{"compound": "Pt5 Si1 Sn1", "space_group": "P4/mmm", "method": "r2SCAN meta-GGA", "shear modulus [GPa]": 76, "Young's modulus E [GPa]": 205}
{"compound": "sodium indate", "space_group": "R-3m", "method": "the study of doping limits (r²SCAN+rVV10, against HSE06's band edges)", "EC − EF at the n-type doping limit [eV]": -0.70, "p-type doping limit above the VBM [eV]": 0.76}
{"compound": "AgIn2SbTe2", "space_group": "I-4m2", "method": "r2SCAN meta-GGA", "formation energy [eV per atom]": -0.32}
{"compound": "Sb1 Se6 Ti2", "space_group": "C2/m", "method": "rev-vdW-DF2", "formation energy [eV per atom]": -0.79}
{"compound": "Al32 Bi1 P16 Sb15", "space_group": "I-4", "method": "HSEsol", "calculated fundamental gap including spin–orbit effects [eV]": 1.54, "crystal density [g cm⁻³]": 3.65, "energy relative to competing phases [meV/atom]": 36}
{"compound": "Ba4 N4 Zr1", "space_group": "P-1", "method": "HSE06 hybrid DFT", "calculated band gap Eg [eV]": 1.84}
{"compound": "Cd1 Cu4 S8 Sn2 Zn1", "space_group": "P-42m", "system": "(112) facet", "method": "r2SCAN meta-GGA", "remark": "may be polar", "E_surf [J m-2]": 0.51}
{"compound": "NaBiTe2", "space_group": "R-3m", "method": "r2SCAN meta-GGA", "average volume per atom [Å³/atom]": 33.0}